DFT results

low-density amorphous structure of InGaZnO<sub>4</sub> at 5.53 grams per cubic centimetre, H atom (neighbours Zn at 1.69 Å (which has 4 O), In at 2.43 Å (4 O); nearest O at 2.27 and 2.60 Å) with the most spin in its sphere at interstitial H (charge 0; as H on metal; nearest metals Zn at 1.7 Å, In at 2.4 Å, Zn at 2.7 Å, Zn at 3.0 Å and Zn at 3.8 Å)
functional: LAK on r²SCAN geometries
remark: a learned potential made the glass; the structure isn't a minimum in HSE06; this form is never the stable one in HSE06
isotropic ¹H hyperfine coupling: 818 MHz
principal ¹H hyperfine value (smallest in size): 815 MHz
principal ¹H hyperfine value (middle in size): 818 MHz
principal ¹H hyperfine value (largest in size): 821 MHz